Calculated properties

With v2-sregTM, we obtain for SrCuAlSi2 (I-4m2, no. 119) a mean density of states in a window of roughly ±0.2 eV centred on E_F of 0.249 states/eV per atom.

With AM05, we obtain for In2Ga2N3As (Pmm2, no. 25) ((010) biaxial strain, ε = +3.6%) a mean density of states in a window of roughly ±0.2 eV centred on E_F of 0.152 states/eV per atom.